Computed values

Crystal & Space group & Case & Method & Result \\
\hline
Br$_{2}$I$_{3}$InK$_{4}$ & C2/m & uniaxial strain ∥ [010]: +2% & SevenNet-l3i5+D3(BJ) (machine-learned potential) & energy relative to the unstrained cell 1.555 meV/atom; uniaxial stress, positive in tension 0.602 GPa \\
BeTe$_{3}$Zn$_{2}$ & Imm2 & - & r2SCAN & lowest optical phonon at the zone centre (negative if imaginary) 59.31 cm⁻¹; mean electronic relative permittivity 7.523; long-wavelength refractive index (mean over directions) 2.743 \\
ZrTi2Se6 & R-3 & - & r2SCAN+D3(BJ) & lowest optical phonon at the zone centre (negative if imaginary) 73.41 cm⁻¹ \\
AlBaZn$_{2}$ & Fm$\bar{3}$m & - & r2SCAN & volume 23.4 Å³ per atom \\